First-principles data

formula; case; method; remark; result
Zr substituting for Hf at the (100) twin boundary in monoclinic HfO₂; charge state 0, one solute atom per 1.10 nm²; r2SCAN; not checked against measurements; "free-surface minus interface segregation energy per solute atom (Rice-Wang, negative = embrittling), with the most stable site on either fracture surface -0.17 eV; work of separation with solute minus that without, per area (solute at the most stable site of either fracture surface) -0.02 J/m²; surface segregation energy from a substitutional site in bulk HfO₂, solute at its most stable site on either fracture surface (negative if bound) -0.18 eV"
Cu substituting for Ni at the coincidence interface of NiAl(110) with bcc Ta(110); Γ = 1/0.70 atoms/nm², 2:3 interface supercell, twisted by 0°, Ta lattice strained 0.1% and 0.1%; PBEsol; "the same calculation in r2SCAN missed its lab check; an idealized interface, with no sites tried inside the Ta; the conductor would break within itself first"; Rice-Wang strengthening energy per solute atom (positive = strengthening, negative = embrittling), solute remaining on the Ta surface 0.54 eV
Sb at the coincidence interface of Cu(111) with Ru(0001); one solute atom per 0.72 nm², matched at 13:12 surface cells, rotated by 16.1°, Ru strained by -2.7% and -2.7%; RPBE; "the same calculation in r2SCAN missed its lab check; an idealized interface, with no sites tried inside the Ru; the conductor would break within itself first"; Rice-Wang strengthening energy per solute atom (positive = strengthening, negative = embrittling), solute remaining on the Cu surface -0.99 eV
Cr at the coincidence interface of Cu(111) with N-terminated TiN(111); one solute atom per 0.66 nm², matched at 4:3 surface cells, rotated by 30°, TiN strained by -2.4% and -2.4%; RPBE; "the same calculation in r2SCAN missed its lab check; an idealized interface, with no sites tried inside the TiN; the two sides sheared, so it depends on the coverage"; Rice-Wang strengthening energy per solute atom (positive = strengthening, negative = embrittling), solute remaining on the TiN surface -0.41 eV
Mn at the Ir/TaN coincidence phase boundary, (111) plane of Ir against the Ta-terminated (0001) plane of WC-type TaN; one impurity atom per 1.02 nm², near-coincidence match of 16:13 surface cells, in-plane rotation 13.9°, misfit accommodated by straining TaN 2.7% and 2.7%; PBEsol; "the same calculation in r2SCAN missed its lab check; an idealized interface, with no sites tried inside the TaN; the conductor would break within itself first"; Rice-Wang strengthening energy per solute atom (positive = strengthening, negative = embrittling), solute remaining on the Ir surface 0.11 eV
Ta segregant at the N-terminated Ir(111)/TiN(111) coincidence interface; one impurity atom per 1.02 nm², near-coincidence match of 16:13 surface cells, in-plane rotation 13.9°, misfit accommodated by straining TiN 0.8% and 0.8%; RPBE; "the same calculation in r2SCAN missed its lab check; an idealized interface, with no sites tried inside the TiN"; Rice-Wang strengthening energy per solute atom (positive = strengthening, negative = embrittling), solute remaining on the TiN surface 1.32 eV
Ti substituting for Ru at the RuAl(110)/N-terminated TiN(111) coincidence interface; one impurity atom per 1.64 nm², near-coincidence match of 13:21 surface cells, in-plane rotation 11.3°, misfit accommodated by straining TiN 1.7% and -1.2%; PBEsol; "the same calculation in r2SCAN missed its lab check; an idealized interface, with no sites tried inside the TiN"; Rice-Wang strengthening energy per solute atom (positive = strengthening, negative = embrittling), solute remaining on the TiN surface -1.41 eV
Bi solute at the Σ13 (320)/[001] symmetrical tilt grain boundary of fcc Cu; areal solute density 1/0.69 nm⁻²; PBEsol; only its sign in r2SCAN was checked against measurements; free-surface minus interface segregation energy per solute atom (Rice-Wang, negative = embrittling), with the most stable site on either fracture surface -1.63 eV